DFT results

GaPt3Zn2 in Cmmm, orthorhombic by r²SCAN -> ρλ along the worst axis 17.1 ×10⁻¹⁶ Ω m²
O3RuSr in C2/c, monoclinic by r²SCAN -> ρλ along the worst axis 442 ×10⁻¹⁶ Ω m², transport spin polarization 12 %
LaTe2Y in R-3m, rhombohedral by r2SCAN+rVV10 -> ρλ along the worst axis 14.9 ×10⁻¹⁶ Ω m²
Cu2NdSi2 in I4/mmm, tetragonal by r²SCAN -> ρλ along the worst axis 16.3 ×10⁻¹⁶ Ω m²
Cu2PdZn5 in I4/mmm, tetragonal by r²SCAN -> ρλ along the worst axis 10.0 ×10⁻¹⁶ Ω m²
AlInPd4Y2 in P-3m1, trigonal by r²SCAN -> ρλ along the worst axis 18.4 ×10⁻¹⁶ Ω m²
IrNi6Zn5 in Immm, orthorhombic by r²SCAN -> ρλ along the worst axis 18.1 ×10⁻¹⁶ Ω m²
AgNiPd2Sc4 in R-3m, rhombohedral by r²SCAN -> ρλ along the worst axis 10.8 ×10⁻¹⁶ Ω m²
NpPd5Al2 in I4/mmm by r²SCAN -> ρλ along the worst axis 41.0 ×10⁻¹⁶ Ω m²
Ca8InMg2 in Imm2, orthorhombic by r²SCAN -> ρλ along the worst axis 33.8 ×10⁻¹⁶ Ω m²
As2Cr3Fe3Ge in P-62m, hexagonal by r²SCAN -> ρλ along the worst axis 22.2 ×10⁻¹⁶ Ω m², transport spin polarization -65 %
InIr2V in P4/mmm, tetragonal by r²SCAN -> ρλ along the worst axis 16.5 ×10⁻¹⁶ Ω m²
As2C2HfTi3 in P3m1, trigonal by r²SCAN -> ρλ along the worst axis 13.1 ×10⁻¹⁶ Ω m²
Au3Ca3Pt in C2/m, monoclinic by r²SCAN -> ρλ along the worst axis 33.2 ×10⁻¹⁶ Ω m²
Cu7Ag3 in P4/mmm by r²SCAN -> ρλ along the worst axis 8.93 ×10⁻¹⁶ Ω m²
AgBaInSr in Amm2, orthorhombic by r²SCAN -> ρλ along the worst axis 41.6 ×10⁻¹⁶ Ω m²
La6AgIn2 in P-62m by r²SCAN -> ρλ along the worst axis 49.6 ×10⁻¹⁶ Ω m², transport spin polarization 6 %
Cu15Mg2Y2 in R-3m, rhombohedral by r²SCAN -> ρλ along the worst axis 11.5 ×10⁻¹⁶ Ω m²
Al2HfV in P4/mmm, tetragonal by r²SCAN -> ρλ along the worst axis 19.5 ×10⁻¹⁶ Ω m²
RuTi4Zn3 in P4/mmm, tetragonal by r²SCAN -> ρλ along the worst axis 40.0 ×10⁻¹⁶ Ω m²
AsBi2Pd8 in P4/mmm, tetragonal by r²SCAN -> ρλ along the worst axis 31.1 ×10⁻¹⁶ Ω m²
HfOsSi in P-62m by r²SCAN -> ρλ along the worst axis 35.2 ×10⁻¹⁶ Ω m²
Ti4MoCo5 in P4/mmm by r²SCAN -> ρλ along the worst axis 22.2 ×10⁻¹⁶ Ω m², transport spin polarization 27 %
Au8Cu3 in C2/m, monoclinic by r²SCAN -> ρλ along the worst axis 11.4 ×10⁻¹⁶ Ω m²